Simulation summary

clean Si(100)-p(2×2) asymmetric-dimer surface after addition of 10.2 Cl/nm², one impact of a neutral 50 eV Ar atom, incident normally, aim point 0.1 Å from the uppermost atom, Cl, path passing Cl 1.0 Å above the top at 0.10 Å and Si at the top at 1.68 Å, slab at 0 K, depth is distance below the host's highest atom, negative above it / r2SCAN molecular dynamics (remark: one trajectory, not a mean) / instantaneous penetration depth of the projectile at 61.7 fs -1.73 Å / instantaneous penetration depth of the projectile at 102.9 fs -1.71 Å / instantaneous penetration depth of the projectile at 144.9 fs -1.75 Å
initially bare Cu(111), after adding 9.1 Cl per nm², one impact of a neutral 35 eV Ar atom, incident along the normal, aimed at a point 0.1 Å from the middle of the widest gap between the top atoms, on a line that passes 0.09 Å from Cu 0.5 Å below the top and 1.39 Å from Cu 2.5 Å below the top, slab at 0 K, depths below the host's highest atom, negative above it / r2SCAN molecular dynamics (remark: one trajectory, not a mean) / instantaneous penetration depth of the projectile at 38.1 fs -1.01 Å / instantaneous penetration depth of the projectile at 54.5 fs -1.68 Å / instantaneous penetration depth of the projectile at 69.4 fs -2.32 Å / instantaneous penetration depth of the projectile at 84.1 fs -2.97 Å / instantaneous penetration depth of the projectile at 98.6 fs -3.62 Å / instantaneous penetration depth of the projectile at 113.1 fs -4.27 Å